Calculated properties

crystal & system & theory & remark & result \\
\hline
O-precovered Ru(0001) (9.8 O per nm²) with adsorbed CH3CC & 1.02 nm² surface supercell & rev-vdW-DF2 & this method missed its lab check on clean surfaces & formation energy ΔEf with respect to gaseous CH4 and H2 3.33 eV; change in adsorbate binding energy from the clean surface (positive = weakened, negative = strengthened) 1.10 eV \\
fcc/B20 interface with Cu(111) ∥ PtAl(001) & bottom layer named first, 17:4 surface-cell coincidence, residual strain ≤ 1.9%, close-packed rows at 6° to those of the preceding crystal & PBEsol with spin–orbit coupling + Landauer transport & the same calculation in r2SCAN missed its lab check on sharp joins of pure metals; an idealized interface; sensitive to the cell, as the crystal has few channels & resistance-area product 7.03 fΩ m²; R̄ (incident from bottom Cu) 91.1 %; mean electron reflection probability, upper PtAl side 47.8 %; Landauer–Büttiker conductance per unit area 0.09878 ×10¹⁵ S/m² \\